First-principles data

[RPBE ΔSCF on r2SCAN+rVV10 geometries] clean Co(0001) surface, surface Co atom (bonded to H and 9 Co; level with the adsorbate-free surface's top heavy atom; one of 2 alike) beside the adsorbed product of the step B2H6 → H* + B2H5* (B2H6 dissociates at its B-H bond), at a coverage of 1.19/nm² (remark: its lab check passed, but had no case like this; the product may have lower forms; about the mean of a spin-split line): core-level Co 2p3/2 binding-energy shift (relative to the substrate's own line) = -0.13 eV